Relaxed structures from a DFT study of an O vacancy holding one H in amorphous In-Ge oxide (In:Ge = 5:1)

They can include metastable forms and reference structures, such as a clean host or a free molecule. Learned potentials proposed many of the starting structures, and made any amorphous part.

A periodic cell (Ge10In50O95), relaxed in r2SCAN:
155
Lattice="12.7206 0 0 0 12.7206 0 0 0 12.7206" pbc="T T T"
O 6.943 10.485 0.044
In 4.978 3.301 0.078
O 4.072 5.571 0.131
O 8.2 7.023 0.243
O 9.639 4.543 0.417
In 6.121 6.427 0.369
O 6.691 4.444 0.692
O 4.743 11.738 0.69
O 11.772 6.916 0.802
O 0.751 9.701 0.815
In 0.418 11.945 0.832
Ge 9.932 12.111 0.836
Ge 9.982 2.773 0.995
O 5.776 8.357 0.992
In 6.814 12.462 1.032
In 11.428 9.018 1.061
O 0.44 1.278 1.161
In 7.992 9.076 1.184
O 10.32 0.951 1.585
O 8.35 2.479 1.634
In 9.839 6.215 1.589
O 1.27 4.169 1.713
O 11.231 11.11 1.718
In 2.912 5.425 1.828
O 8.625 11.295 1.935
O 3.087 0.761 2.01
O 4.165 3.63 1.991
O 11.189 3.318 2.171
Ge 7.511 3.919 2.15
O 9.333 8.049 2.495
O 3.781 9.954 2.513
O 2.958 7.366 2.585
In 1.794 9.295 2.726
In 11.958 1.474 2.821
O 6.189 6.374 2.797
In 4.204 11.956 2.89
O 6.101 0.076 2.988
O 8.575 5.08 2.972
In 4.979 8.282 2.984
O 0.933 11.506 2.975
In 2.801 2.56 3.138
O 12.285 8.762 3.058
In 12.582 4.489 3.303
O 7.012 9.128 3.323
O 6.447 3.33 3.408
O 10.934 6.104 3.5
In 7.905 7.243 3.905
In 11.727 10.949 3.86
O 0.793 2.447 3.952
O 3.096 4.798 3.983
In 5.176 4.914 3.954
In 8.227 10.699 4.019
O 0.669 6.24 4.132
Ge 12.008 7.363 4.144
O 11.458 0.315 4.423
In 6.979 1.467 4.378
O 10.099 10.023 4.598
In 1.506 12.654 4.692
O 3.147 1.392 4.843
O 8.823 2.55 4.771
In 2.627 6.767 4.757
O 1.793 8.687 4.752
O 3.198 11.427 4.8
In 9.559 4.478 4.922
O 4.749 7.252 4.861
O 8.124 12.514 4.862
O 11.519 3.873 4.995
O 8.525 6.217 5.595
O 5.518 10.518 5.6
In 9.719 0.848 5.697
O 0.215 11.11 5.676
O 11.738 7.986 5.75
O 5.705 1.961 5.946
In 12.699 2.483 6.003
O 5.683 4.839 5.971
O 8.041 9.299 6.027
Ge 3.963 10.966 6.272
In 0.701 9.208 6.408
O 1.118 0.782 6.567
In 10.148 9.508 6.666
O 3.018 6.209 6.76
Ge 6.631 9.885 6.828
In 3.33 1.51 6.917
Ge 5.88 3.369 6.946
In 5.058 6.707 6.866
O 10.089 11.679 6.969
O 11.185 1.552 7.094
O 2.938 9.734 7.071
O 8.288 1.284 7.261
O 10.015 4.602 7.348
In 12.111 12.27 7.317
O 0.429 3.979 7.426
O 4.096 12.243 7.492
O 5.58 8.708 7.571
In 8.648 6.347 7.76
O 4.383 3.149 7.864
O 11.949 9.825 7.892
O 7.216 3.807 7.995
O 6.858 11.108 8.036
Ge 11.621 4.5 8.147
O 9.927 7.94 8.119
In 1.703 5.704 8.212
O 1.272 7.998 8.21
O 6.566 6.427 8.331
In 9.087 2.746 8.439
In 8.61 12.328 8.406
O 12.348 6.014 8.647
Ge 2.688 8.991 8.687
O 2.34 1.721 8.765
In 11.848 8.005 9.069
O 3.766 7.735 9.252
In 5.181 11.949 9.359
O 12.451 12.363 9.417
O 11.019 3.473 9.46
In 5.909 8.174 9.63
O 9.547 1.048 9.747
O 2.245 10.287 9.739
O 9.41 10.856 9.692
In 3.482 3.019 9.903
In 6.73 4.864 9.916
O 2.681 5.004 9.875
O 8.712 5.848 9.951
In 1.731 0.175 10.073
O 7.03 12.65 10.079
O 7.76 8.739 10.285
O 8.21 3.351 10.432
O 5.436 10.161 10.429
In 11.27 10.882 10.425
O 3.843 0.299 10.514
In 11.379 1.29 10.629
O 5.295 3.589 10.729
O 12.313 9.188 10.797
O 11.053 6.647 10.906
In 7.722 10.739 10.888
O 0.581 1.745 11.021
O 5.683 6.534 10.975
In 10.021 4.449 11.087
In 3.386 6.572 11.147
In 9.159 7.606 11.177
In 7.839 1.501 11.267
O 1.222 7.056 11.553
In 1.56 9.444 11.608
O 12.393 4.54 11.927
O 10.247 2.396 12.022
Ge 12.447 6.281 11.99
O 3.375 8.566 12.011
O 1.828 11.826 12.017
O 3.024 2.534 12.108
O 11.261 12.152 12.132
O 8.583 12.576 12.428
O 9.789 9.292 12.499
In 4.883 9.857 12.527
In 3.508 0.473 12.619
O 6.147 1.458 12.634
In 0.937 2.96 12.671

A periodic cell (Ge10HIn50O94, charge +1), relaxed in r2SCAN:
155
Lattice="12.7206 0 0 0 12.7206 0 0 0 12.7206" pbc="T T T"
In 4.981 3.234 0.091
O 4.053 5.464 0.11
O 8.178 7.008 0.222
O 9.687 4.54 0.385
In 6.083 6.36 0.375
O 4.7 11.672 0.575
O 6.699 4.391 0.668
Ge 9.956 12.105 0.682
O 0.747 9.617 0.809
In 0.403 11.871 0.807
Ge 10.037 2.754 0.883
O 11.775 6.845 0.89
O 5.851 8.354 0.893
In 6.792 12.407 0.874
In 11.387 8.968 1.015
O 0.522 1.213 1.131
In 8.014 9.082 1.097
O 10.395 0.934 1.422
O 8.418 2.415 1.505
In 9.701 6.229 1.588
O 11.209 11.076 1.624
O 1.427 4.076 1.832
O 8.647 11.316 1.778
O 3.14 0.652 2.014
O 11.291 3.26 2.031
In 3.174 5.361 1.969
O 4.214 3.483 2.063
Ge 7.582 3.827 2.076
O 9.505 8.202 2.353
O 3.765 9.839 2.476
O 5.489 6.185 2.697
O 2.938 7.327 2.73
In 11.967 1.41 2.755
In 5.035 8.237 2.801
In 1.741 9.309 2.757
In 4.226 11.819 2.819
O 8.516 5.048 2.919
O 0.868 11.405 2.944
O 6.224 12.251 2.898
In 12.531 4.595 3.059
O 12.195 8.808 3.085
In 2.821 2.418 3.156
O 6.518 3.151 3.288
O 7.057 9.116 3.336
O 10.844 6.16 3.525
In 7.832 11.116 3.736
In 11.507 10.852 3.816
O 0.892 1.923 3.995
In 5.252 4.602 4.117
O 3.156 4.733 4.131
O 0.566 6.231 4.103
O 11.25 0.196 4.24
Ge 11.974 7.406 4.158
In 8.662 8.105 4.35
O 9.679 10.04 4.596
In 1.494 12.579 4.616
In 2.481 6.672 4.731
O 3.158 11.3 4.726
O 9.027 2.732 4.795
O 11.685 3.8 4.772
O 1.67 8.607 4.758
O 8.02 0.033 4.894
O 3.369 1.317 4.893
In 7.136 1.869 4.856
In 9.728 4.659 4.857
H 5.493 6.081 5.486
O 5.484 10.296 5.53
In 9.804 0.91 5.612
O 8.747 6.406 5.573
O 0.068 11.075 5.58
O 5.72 3.146 5.715
O 11.587 8.075 5.724
In 0.091 2.475 5.937
Ge 3.908 10.775 6.189
O 8.027 8.98 6.365
In 0.619 9.222 6.418
O 1.16 0.67 6.551
O 2.92 6.363 6.705
In 10.053 9.647 6.903
Ge 6.556 9.76 6.863
O 10.051 11.775 6.894
In 3.278 1.281 6.954
O 11.265 1.564 6.991
O 2.844 9.581 6.985
O 8.207 1.437 7.107
O 0.454 4.007 7.329
O 10.079 4.633 7.255
In 4.932 6.418 7.254
In 12.121 12.269 7.269
O 3.985 12.012 7.429
Ge 5.767 3.232 7.477
O 5.417 8.663 7.593
In 8.713 6.453 7.735
O 11.943 9.924 7.946
O 6.831 11.143 7.874
O 7.285 3.94 7.984
O 4.58 4.415 8.023
O 5.118 1.718 8.062
Ge 11.653 4.489 8.095
In 1.714 5.664 8.221
O 1.2 7.954 8.199
O 10.018 7.984 8.257
In 8.526 12.436 8.281
In 9.089 2.835 8.38
O 6.684 6.518 8.386
Ge 2.681 8.882 8.635
O 2.343 1.91 8.7
O 12.363 5.968 8.672
O 3.732 7.567 9.18
In 11.92 7.96 9.157
In 5.186 12.112 9.219
O 11.032 3.472 9.399
O 12.471 12.42 9.354
O 9.414 10.885 9.483
O 9.548 1.097 9.582
In 5.888 8.208 9.65
O 2.282 10.157 9.707
In 3.567 3.085 9.862
In 6.768 4.93 9.947
O 8.781 5.862 9.923
In 1.706 0.289 10.036
O 2.551 4.968 9.955
O 7.057 12.687 9.967
O 7.769 8.75 10.232
O 5.453 10.238 10.292
In 11.278 10.876 10.275
O 3.77 0.278 10.45
O 8.227 3.384 10.407
In 11.376 1.3 10.535
O 5.354 3.579 10.743
O 12.308 9.211 10.808
In 7.753 10.767 10.753
O 0.567 1.787 10.993
In 10.063 4.476 11.049
O 5.662 6.548 10.98
O 11.089 6.606 10.974
In 9.169 7.607 11.131
In 7.844 1.532 11.2
In 3.341 6.52 11.172
O 1.208 7.073 11.577
In 1.577 9.43 11.596
O 10.258 2.411 11.902
O 12.47 4.512 12.014
O 3.415 8.524 11.958
O 1.776 11.782 11.956
O 11.261 12.124 12.007
O 3.054 2.479 12.102
Ge 12.474 6.25 12.07
O 8.6 12.558 12.266
O 9.782 9.276 12.396
In 4.924 9.843 12.359
In 3.437 0.402 12.576
O 6.164 1.42 12.576
O 6.963 10.464 12.631
In 1.001 2.933 12.691

A periodic cell (Ge10HIn50O94, charge +1), relaxed in HSE06:
155
Lattice="12.7206 0 0 0 12.7206 0 0 0 12.7206" pbc="T T T"
In 4.964 3.228 0.092
O 4.033 5.49 0.117
O 8.168 7.007 0.235
O 9.708 4.559 0.393
In 6.071 6.364 0.371
O 4.691 11.637 0.556
O 6.672 4.4 0.671
Ge 9.947 12.13 0.693
O 0.746 9.618 0.805
In 0.42 11.87 0.838
Ge 10.048 2.777 0.893
O 11.761 6.873 0.873
O 5.851 8.357 0.884
In 6.775 12.386 0.851
In 11.39 8.981 1.024
O 0.51 1.208 1.148
In 8.024 9.079 1.095
O 10.387 0.953 1.427
O 8.42 2.45 1.481
In 9.705 6.239 1.594
O 11.223 11.095 1.617
O 8.665 11.295 1.765
O 1.438 4.04 1.872
O 3.163 0.64 2.004
In 3.165 5.348 1.974
O 11.279 3.262 2.07
O 4.199 3.475 2.055
Ge 7.583 3.851 2.062
O 9.491 8.192 2.368
O 3.763 9.828 2.524
O 5.516 6.203 2.707
O 2.951 7.317 2.726
In 11.954 1.408 2.762
In 5.04 8.235 2.785
In 1.745 9.298 2.752
In 4.229 11.801 2.804
O 8.525 5.052 2.91
O 6.224 12.205 2.856
O 0.883 11.397 2.956
In 2.816 2.397 3.146
In 12.545 4.579 3.081
O 12.198 8.812 3.076
O 6.53 3.179 3.283
O 7.059 9.136 3.331
O 10.865 6.151 3.512
In 7.848 11.134 3.714
In 11.517 10.858 3.81
O 0.876 1.9 4.005
In 5.263 4.622 4.11
O 3.187 4.76 4.126
O 0.582 6.247 4.063
Ge 11.98 7.403 4.133
O 11.221 0.185 4.219
In 8.641 8.12 4.345
O 9.691 10.046 4.581
In 1.494 12.582 4.633
In 2.485 6.676 4.725
O 1.688 8.61 4.749
O 3.181 11.35 4.743
O 8.021 0.075 4.84
In 7.178 1.922 4.848
O 9.063 2.751 4.824
O 11.713 3.833 4.807
O 3.341 1.37 4.915
In 9.747 4.676 4.859
H 5.49 6.105 5.492
In 9.805 0.894 5.618
O 8.766 6.424 5.565
O 5.479 10.297 5.559
O 0.07 11.088 5.577
O 5.784 3.198 5.712
O 11.611 8.076 5.693
In 0.093 2.472 5.95
Ge 3.909 10.783 6.197
O 8.03 9.011 6.339
In 0.625 9.228 6.389
O 1.166 0.669 6.567
O 2.914 6.349 6.698
In 10.065 9.642 6.854
Ge 6.56 9.758 6.869
O 10.048 11.761 6.91
In 3.276 1.269 6.967
O 11.283 1.527 6.967
O 2.853 9.589 6.99
O 8.25 1.423 7.12
O 10.063 4.646 7.259
In 4.923 6.399 7.252
In 12.122 12.258 7.278
O 0.428 4.002 7.352
O 3.988 12.006 7.442
Ge 5.762 3.223 7.47
O 5.451 8.635 7.593
In 8.714 6.455 7.733
O 11.945 9.91 7.899
O 6.844 11.127 7.889
O 5.13 1.696 7.998
O 7.268 3.888 8.042
O 4.574 4.398 8.014
Ge 11.629 4.505 8.097
In 1.685 5.682 8.201
O 1.199 7.957 8.171
O 10.017 7.986 8.21
In 8.536 12.431 8.298
In 9.08 2.826 8.409
O 6.685 6.477 8.371
O 12.345 5.991 8.644
Ge 2.675 8.87 8.627
O 2.379 1.91 8.728
In 11.91 7.984 9.109
O 3.736 7.575 9.172
In 5.178 12.084 9.224
O 11 3.495 9.393
O 12.465 12.408 9.364
O 9.408 10.905 9.524
O 9.538 1.101 9.608
In 5.907 8.171 9.634
O 2.269 10.12 9.714
In 3.54 3.152 9.858
O 2.545 5.017 9.93
O 8.767 5.85 9.933
In 6.767 4.915 9.958
O 7.042 12.665 9.972
In 1.692 0.316 10.056
O 7.784 8.711 10.224
O 5.475 10.203 10.282
In 11.267 10.881 10.298
O 3.747 0.198 10.451
O 8.213 3.364 10.455
In 11.356 1.275 10.573
O 5.324 3.593 10.749
In 7.724 10.725 10.72
O 12.294 9.21 10.765
O 0.542 1.786 11.001
O 5.661 6.54 10.978
O 11.078 6.567 10.978
In 10.043 4.471 11.057
In 7.79 1.514 11.2
In 3.327 6.543 11.179
In 9.169 7.58 11.157
O 1.194 7.094 11.577
In 1.559 9.418 11.591
O 10.335 2.459 11.925
O 3.406 8.536 11.955
O 1.753 11.797 11.972
O 11.219 12.132 12.007
O 3.046 2.458 12.096
O 12.542 4.532 12.063
Ge 12.47 6.258 12.072
In 4.936 9.825 12.335
O 8.574 12.609 12.312
O 9.791 9.237 12.412
In 3.447 0.381 12.563
O 6.12 1.405 12.574
O 6.98 10.453 12.612
In 1.002 2.914 12.703

A periodic cell (Ge10HIn50O94, charge +1), relaxed in r2SCAN:
155
Lattice="12.7206 0 0 0 12.7206 0 0 0 12.7206" pbc="T T T"
In 4.932 3.27 0.034
O 4.003 5.421 0.049
O 8.179 6.995 0.115
O 9.667 4.554 0.437
In 6.056 6.374 0.384
O 6.671 4.379 0.621
O 4.791 11.62 0.692
Ge 9.976 12.119 0.669
Ge 10.037 2.779 0.929
O 11.715 6.868 0.91
In 8.049 9.043 0.904
O 0.743 9.651 0.878
In 0.442 11.88 0.879
In 6.827 12.405 0.891
In 11.376 8.995 1.03
O 5.912 8.361 1.11
O 0.536 1.221 1.241
O 10.362 0.931 1.46
O 8.384 2.4 1.456
In 9.657 6.264 1.615
O 1.364 4.052 1.726
O 11.204 11.1 1.66
O 8.616 11.303 1.726
In 3.029 5.379 1.861
O 3.136 0.559 1.996
O 4.114 3.446 2.011
Ge 7.537 3.805 2.037
O 11.191 3.255 2.18
O 9.356 8.272 2.306
O 5.33 6.061 2.527
O 3.772 9.815 2.578
O 2.776 7.315 2.664
In 11.901 1.359 2.808
In 1.725 9.271 2.799
O 8.43 5.043 2.902
In 4.299 11.802 2.877
In 2.628 2.364 2.973
In 4.883 8.063 2.988
O 0.852 11.428 3.046
O 6.311 12.457 3.012
O 12.175 8.806 3.115
O 6.447 3.063 3.205
In 12.637 4.363 3.24
O 10.562 6.43 3.698
O 7.052 9.161 3.749
In 8.077 11.119 3.722
In 5.043 4.448 3.839
O 0.705 2.371 3.931
In 11.562 10.851 3.911
O 2.968 4.713 4.01
O 0.496 6.179 4.059
Ge 11.966 7.4 4.209
O 11.265 0.214 4.365
In 6.993 1.494 4.464
In 8.972 8.069 4.468
H 6.44 9.399 4.477
O 9.738 10.041 4.506
O 8.809 2.668 4.739
In 2.462 6.653 4.733
In 1.548 12.504 4.715
O 3.119 1.311 4.753
O 1.595 8.566 4.819
O 3.294 11.328 4.806
O 11.49 3.955 4.937
In 9.515 4.63 4.857
O 8.107 12.603 5.048
O 5.68 10.483 5.636
In 9.744 1.014 5.689
O 8.611 6.388 5.676
O 0.108 11.073 5.706
O 5.733 4.807 5.771
O 11.569 8.046 5.784
O 5.612 2.006 5.922
In 0.003 2.549 5.949
Ge 4.053 10.88 6.288
O 1.111 0.783 6.494
In 5.225 6.829 6.472
O 8.17 9.029 6.537
In 0.54 9.188 6.489
O 3.118 6.293 6.674
In 3.346 1.487 6.833
Ge 5.796 3.442 6.916
Ge 6.695 9.845 6.972
O 10.098 11.777 6.997
O 11.229 1.629 7.057
O 2.903 9.759 7.067
O 8.291 1.456 7.223
In 12.127 12.375 7.285
O 0.463 3.992 7.381
O 10.041 4.647 7.388
O 4.195 12.22 7.435
In 9.94 9.729 7.514
O 5.437 8.822 7.6
O 4.255 3.249 7.758
In 8.654 6.438 7.798
O 7.107 3.836 8.001
In 1.818 5.683 8.131
O 11.948 9.818 8.143
O 6.953 11.124 8.093
Ge 11.665 4.506 8.153
O 6.515 6.477 8.214
O 1.268 7.998 8.186
In 8.58 12.511 8.37
In 9.059 2.889 8.456
O 9.99 7.892 8.604
O 2.403 1.603 8.717
O 12.458 5.977 8.667
Ge 2.677 9 8.677
O 3.67 7.716 9.317
In 12.025 7.899 9.289
In 5.145 11.941 9.346
O 12.453 12.391 9.375
O 11.059 3.487 9.472
O 9.456 10.815 9.486
In 5.809 8.091 9.582
O 9.542 1.114 9.705
O 2.654 4.946 9.847
O 2.222 10.273 9.759
In 3.457 2.973 9.856
In 6.662 4.875 9.885
O 8.657 5.808 9.911
O 7.008 12.689 10.028
In 1.74 0.105 10.077
O 7.692 8.707 10.145
O 8.187 3.376 10.439
O 5.382 10.13 10.369
In 11.331 10.843 10.351
O 3.831 0.237 10.533
In 11.405 1.328 10.542
O 5.287 3.505 10.669
In 7.684 10.709 10.663
O 12.358 9.185 10.934
O 0.616 1.694 11.007
O 5.636 6.501 10.982
O 11.069 6.534 10.989
In 9.182 7.605 10.979
In 10.013 4.471 11.093
In 3.299 6.51 11.145
In 7.796 1.533 11.245
O 1.176 7.023 11.595
In 1.617 9.443 11.685
O 10.336 2.444 11.961
O 12.442 4.481 12.037
O 1.834 11.755 12.046
O 11.286 12.135 12.034
O 3.034 2.441 12.102
Ge 12.44 6.212 12.125
O 3.399 8.48 12.106
O 9.82 9.274 12.3
O 8.604 12.58 12.283
In 4.94 9.762 12.489
In 3.552 0.382 12.618
O 6.086 1.395 12.607
O 6.97 10.45 12.571
In 0.973 2.892 12.66

A periodic cell (Ge10HIn50O94, charge +1), relaxed in HSE06:
155
Lattice="12.7206 0 0 0 12.7206 0 0 0 12.7206" pbc="T T T"
In 4.877 3.307 0.039
O 3.967 5.458 0.071
O 8.167 6.988 0.124
O 9.673 4.565 0.428
In 6.049 6.377 0.397
O 6.634 4.372 0.621
O 4.795 11.57 0.675
Ge 9.984 12.146 0.657
O 11.732 6.912 0.837
Ge 10.027 2.788 0.93
In 11.539 9.03 0.879
O 0.862 9.677 0.88
In 6.82 12.375 0.87
In 8.093 9.022 0.957
In 0.552 11.907 0.959
O 5.927 8.358 1.127
O 0.554 1.238 1.288
O 8.367 2.413 1.416
O 10.37 0.945 1.463
In 9.655 6.255 1.617
O 11.285 11.123 1.587
O 8.681 11.257 1.691
O 1.324 4.077 1.756
In 2.997 5.377 1.891
O 3.162 0.547 1.983
O 4.068 3.445 2.011
Ge 7.513 3.796 2.023
O 11.161 3.257 2.193
O 5.366 6.065 2.526
O 9.179 8.12 2.467
O 2.812 7.321 2.688
O 3.805 9.803 2.661
In 11.889 1.393 2.824
In 1.768 9.252 2.822
O 8.417 5.008 2.889
In 4.316 11.787 2.858
In 2.598 2.349 2.975
In 4.927 8.052 3.019
O 12.178 8.777 3.023
O 6.325 12.428 2.962
O 0.884 11.405 3.082
O 6.423 3.052 3.189
In 12.559 4.423 3.255
O 10.796 6.16 3.474
In 8.083 11.176 3.671
In 5.057 4.469 3.831
O 6.981 9.272 3.795
O 0.688 2.399 3.936
In 11.566 10.842 3.865
O 3.016 4.755 4.02
O 0.555 6.183 4.107
Ge 11.968 7.353 4.085
O 11.264 0.2 4.341
O 9.726 10.105 4.424
In 7.011 1.548 4.492
H 6.366 9.582 4.489
In 8.893 8.179 4.554
O 3.064 1.343 4.779
O 8.812 2.682 4.753
In 9.536 4.63 4.794
In 2.491 6.677 4.758
O 1.588 8.583 4.833
O 3.331 11.387 4.825
In 1.548 12.479 4.752
O 11.48 3.922 4.973
O 8.118 12.649 4.998
O 8.739 6.415 5.647
O 11.481 8.03 5.618
In 9.751 1.018 5.68
O 5.686 10.525 5.695
O 0.074 11.047 5.713
O 5.756 4.781 5.769
O 5.624 1.99 5.941
In 0.014 2.542 5.952
Ge 4.055 10.91 6.309
In 5.235 6.827 6.424
In 0.428 9.129 6.448
O 1.107 0.76 6.512
O 8.187 9.069 6.536
O 3.121 6.285 6.691
In 3.322 1.487 6.849
Ge 5.78 3.432 6.919
O 11.243 1.59 7.021
Ge 6.698 9.847 6.991
O 2.955 9.758 7.063
O 10.086 11.747 7.05
O 8.323 1.448 7.229
In 12.114 12.364 7.277
O 0.44 3.974 7.401
O 10.019 4.634 7.421
O 4.202 12.238 7.461
O 5.479 8.791 7.606
In 9.891 9.732 7.633
O 4.233 3.242 7.739
In 8.681 6.41 7.793
O 7.066 3.784 8.04
In 1.798 5.682 8.115
O 1.251 8.008 8.142
O 6.989 11.099 8.128
Ge 11.649 4.504 8.162
O 6.553 6.451 8.181
O 11.92 9.757 8.158
In 8.584 12.522 8.393
In 9.036 2.885 8.478
O 12.444 5.993 8.616
O 9.989 7.861 8.609
Ge 2.667 8.987 8.64
O 2.409 1.63 8.745
O 3.666 7.73 9.314
In 12.028 7.887 9.332
In 5.126 11.926 9.362
O 12.464 12.39 9.363
O 11.044 3.494 9.478
O 9.454 10.81 9.541
In 5.816 8.047 9.561
O 9.522 1.124 9.717
O 2.216 10.25 9.728
In 3.449 3.026 9.839
O 2.654 4.979 9.826
In 6.662 4.865 9.891
O 8.653 5.776 9.93
O 6.987 12.666 10.041
In 1.719 0.176 10.116
O 7.702 8.662 10.124
In 11.361 10.861 10.331
O 5.411 10.113 10.364
O 3.81 0.197 10.535
O 8.16 3.347 10.466
In 11.366 1.303 10.579
In 7.637 10.657 10.625
O 5.263 3.525 10.679
O 0.565 1.696 11.044
O 5.634 6.491 10.983
O 11.077 6.53 10.957
In 9.162 7.564 11.011
O 12.362 9.218 10.983
In 9.998 4.452 11.096
In 3.284 6.531 11.145
In 7.697 1.528 11.251
O 1.163 7.042 11.515
In 1.67 9.515 11.656
O 10.389 2.482 11.98
O 12.492 4.498 12.032
O 1.827 11.788 12.048
O 11.188 12.159 11.968
O 3.012 2.443 12.086
Ge 12.453 6.217 12.087
O 3.413 8.501 12.085
O 9.838 9.182 12.372
O 8.554 12.679 12.357
In 4.988 9.725 12.484
In 3.643 0.406 12.606
O 5.968 1.365 12.609
O 7.022 10.414 12.565
In 0.968 2.898 12.683

A periodic cell (Ge10HIn50O94, charge +1), relaxed in r2SCAN:
155
Lattice="12.7206 0 0 0 12.7206 0 0 0 12.7206" pbc="T T T"
In 4.944 3.26 0.045
O 4.008 5.42 0.05
O 8.125 7.003 0.252
O 9.649 4.553 0.422
In 6.015 6.377 0.415
O 6.665 4.391 0.659
O 4.777 11.63 0.706
Ge 9.96 12.113 0.717
Ge 10.041 2.787 0.934
O 11.718 6.842 0.931
O 0.708 9.643 0.885
In 0.428 11.893 0.874
In 6.822 12.411 0.924
O 5.816 8.349 1.073
In 11.34 8.989 1.061
In 7.963 9.058 1.122
O 0.522 1.247 1.218
O 10.378 0.949 1.455
O 8.396 2.413 1.491
In 9.678 6.244 1.608
O 1.389 4.075 1.699
O 11.196 11.106 1.689
O 8.611 11.353 1.826
In 3.046 5.422 1.862
O 3.135 0.592 1.985
O 4.139 3.482 2.027
Ge 7.547 3.819 2.06
O 11.192 3.293 2.189
O 9.545 8.262 2.246
O 5.361 6.116 2.603
O 3.784 9.826 2.614
O 2.794 7.328 2.686
In 11.907 1.383 2.804
In 1.74 9.271 2.793
O 8.493 5.034 2.929
In 4.261 11.82 2.887
In 2.657 2.383 2.976
O 0.866 11.452 3.029
O 6.262 12.493 3.038
In 5.015 8.165 3.074
In 12.708 4.362 3.231
O 12.174 8.828 3.171
O 6.476 3.109 3.261
O 7.154 9.086 3.381
In 7.898 11.029 3.792
O 0.73 2.358 3.933
In 5.031 4.475 3.86
In 11.553 10.871 3.893
O 2.94 4.713 4.016
O 10.406 6.562 3.99
O 0.41 6.227 4.07
Ge 11.911 7.47 4.299
In 8.792 8.059 4.313
O 11.273 0.222 4.351
In 6.991 1.469 4.456
O 9.768 9.976 4.638
In 2.419 6.661 4.714
In 1.533 12.548 4.707
O 3.139 1.338 4.762
O 8.827 2.603 4.758
O 1.659 8.602 4.823
O 3.262 11.36 4.825
O 11.548 3.955 4.911
In 9.578 4.53 4.862
O 8.079 12.553 5.052
H 7.394 5.809 5.577
O 8.304 6.186 5.639
O 5.648 10.464 5.575
In 9.737 0.927 5.705
O 0.113 11.108 5.685
O 5.825 4.885 5.771
O 5.629 2.07 5.904
O 11.678 8.153 5.894
In 0.018 2.544 5.97
Ge 4.07 10.912 6.281
O 8.101 8.904 6.372
O 1.127 0.796 6.516
In 5.102 6.899 6.54
In 0.698 9.281 6.51
O 3.054 6.273 6.663
In 3.393 1.512 6.836
Ge 5.844 3.488 6.916
In 10.134 9.619 6.943
Ge 6.695 9.811 6.874
O 11.223 1.622 7.044
O 10.124 11.746 6.965
O 2.924 9.792 7.106
O 8.299 1.378 7.255
O 10.028 4.738 7.285
In 12.139 12.367 7.309
O 0.431 4.051 7.354
O 4.226 12.243 7.436
O 5.447 8.827 7.605
O 4.3 3.308 7.752
In 8.618 6.462 7.884
O 7.174 3.858 7.988
O 6.967 11.082 8.006
Ge 11.625 4.571 8.101
O 11.962 9.89 8.082
In 1.773 5.724 8.162
O 6.498 6.466 8.23
O 1.282 8.019 8.217
O 10.016 7.928 8.269
In 8.615 12.407 8.39
In 9.083 2.827 8.454
O 2.449 1.636 8.716
O 12.42 6.01 8.698
Ge 2.7 9.008 8.719
In 11.933 7.962 9.185
O 3.708 7.708 9.296
In 5.2 11.898 9.335
O 10.996 3.532 9.391
O 12.486 12.392 9.389
In 5.854 8.107 9.599
O 9.45 10.846 9.57
O 9.562 1.088 9.722
O 2.23 10.278 9.788
In 3.474 3.017 9.851
In 6.684 4.87 9.913
O 2.649 4.974 9.854
O 8.667 5.843 9.97
O 7.039 12.624 10.039
In 1.768 0.122 10.071
O 7.755 8.674 10.152
In 11.329 10.832 10.305
O 8.2 3.362 10.437
O 5.428 10.105 10.39
O 3.854 0.184 10.522
In 11.402 1.243 10.621
O 5.302 3.508 10.679
In 7.776 10.667 10.78
O 12.329 9.16 10.887
O 0.618 1.713 10.982
O 5.653 6.503 10.993
O 11.036 6.576 11.004
In 10.046 4.464 11.08
In 3.313 6.532 11.149
In 7.798 1.5 11.221
In 9.133 7.596 11.171
O 1.186 7.027 11.647
In 1.569 9.423 11.687
O 10.365 2.459 11.968
O 12.421 4.495 11.998
O 3.045 2.443 12.092
Ge 12.428 6.23 12.113
O 3.377 8.501 12.072
O 1.825 11.765 12.052
O 11.286 12.112 12.055
O 8.601 12.575 12.323
O 9.753 9.303 12.367
In 4.922 9.778 12.486
In 3.547 0.376 12.603
O 6.103 1.398 12.611
In 0.973 2.908 12.635
O 6.968 10.44 12.652
